## rhombohedral Pt₃GaO₈ (R3̄m)
r²SCAN+rVV10 results
E_exf: 26.2 meV Å⁻²
E_exfoliation: 72 meV/atom
exfoliation energy from a more stable stacking: 27.6 meV Å⁻²
monolayer DOS at EF: 0.47 per eV per atom

## triclinic C₂₂H₂₄Er₂O₁₆ (P1̄)
r²SCAN+rVV10 results
remark: 4f levels left out
E_exf: 21.8 meV Å⁻²
E_exfoliation: 22 meV/atom
exfoliation energy without layer relaxation: 28.7 meV Å⁻²
single-layer ionisation potential: 6.45 eV
single-layer electron affinity: 2.50 eV

## monoclinic C₂₄H₃₀CdN₄O₁₀S₂ (C2)
r²SCAN+rVV10 results
E_exf: 12.9 meV Å⁻²
E_exfoliation: 9 meV/atom
single-layer ionisation potential: 6.41 eV
single-layer electron affinity: 2.09 eV
monolayer thickness t (top to bottom atomic plane): 14.53 Å

## rhombohedral MgTe (magnesium telluride) (R3̄m)
r²SCAN+rVV10 results
E_exf: 6.9 meV Å⁻²
E_exfoliation: 32 meV/atom
exfoliation energy from a more stable stacking: 12.7 meV Å⁻²

## monoclinic C₁₄H₁₄Br₂N₄Pb (P2/c)
r²SCAN+rVV10 results
E_exf: 12.8 meV Å⁻²
E_exfoliation: 25 meV/atom
single-layer ionisation potential: 4.93 eV

## rhombohedral Zr₃SbS₈ (R3̄m)
r²SCAN+rVV10 results
E_exf: 16.0 meV Å⁻²
E_exfoliation: 63 meV/atom
exfoliation energy from a more stable stacking: 17.0 meV Å⁻²
monolayer DOS at EF: 0.14 per eV per atom
Φ_monolayer: 6.09 eV

## monoclinic NiCoP₂S₆ (C2)
r²SCAN+rVV10 results
E_exf: 18.3 meV Å⁻²
E_exfoliation: 54 meV/atom
single-layer ionisation potential: 6.12 eV
single-layer electron affinity: 4.99 eV

## trigonal In₂S₃ (indium sulfide) (P3̄m1)
r²SCAN+rVV10 results
E_exf: 16.4 meV Å⁻²
E_exfoliation: 41 meV/atom
exfoliation energy from a more stable stacking: 17.2 meV Å⁻²
single-layer ionisation potential: 7.24 eV

## MgGa2Br2Cl6 (P-3)
r²SCAN+rVV10 results
remark: The exfoliation energy lies outside the usual range, so it may be wrong
E_exf: 4.9 meV Å⁻²
E_exfoliation: 15 meV/atom
single-layer ionisation potential: 8.04 eV
single-layer electron affinity: 3.62 eV
monolayer thickness t (top to bottom atomic plane): 9.09 Å

## Gd2GeBr2 (P-3m1)
r²SCAN+rVV10 results
E_exf: 13.0 meV Å⁻²
E_exfoliation: 39 meV/atom
single-layer ionisation potential: 4.76 eV
single-layer electron affinity: 4.33 eV
monolayer thickness t (top to bottom atomic plane): 6.75 Å

## monoclinic CuAsO₄ (C2/m)
r²SCAN+rVV10 results
E_exf: 14.2 meV Å⁻²
E_exfoliation: 36 meV/atom
exfoliation energy from a more stable stacking: 21.9 meV Å⁻²
single-layer ionisation potential: 8.42 eV

## triclinic Ba(PF₆)₂ (barium hexafluorophosphate) (P1)
r²SCAN+rVV10 results
E_exf: 9.4 meV Å⁻²
E_exfoliation: 14 meV/atom
single-layer ionisation potential: 11.09 eV
single-layer electron affinity: 2.45 eV

## MnSAt (Pmmn)
r²SCAN+rVV10 results
E_exf: 19.4 meV Å⁻²
E_exfoliation: 59 meV/atom
monolayer DOS at EF: 0.66 per eV per atom
Φ_monolayer: 5.44 eV
monolayer thickness t (top to bottom atomic plane): 6.19 Å

## monoclinic Zr₂SbSe₆ (C2/m)
r²SCAN+rVV10 results
E_exf: 17.0 meV Å⁻²
E_exfoliation: 72 meV/atom
exfoliation energy from a more stable stacking: 18.8 meV Å⁻²
monolayer DOS at EF: 0.22 per eV per atom
Φ_monolayer: 5.81 eV

## hexagonal SrCu (P6₃/mmc)
r²SCAN+rVV10 results
E_exf: 46.8 meV Å⁻²
E_exfoliation: 185 meV/atom
monolayer DOS at EF: 0.65 per eV per atom
Φ_monolayer: 3.00 eV
monolayer thickness t (top to bottom atomic plane): 3.92 Å

## Mn2PtS6 (C2/m)
r²SCAN+rVV10 results
E_exf: 19.1 meV Å⁻²
E_exfoliation: 64 meV/atom
exfoliation energy from a more stable stacking: 19.7 meV Å⁻²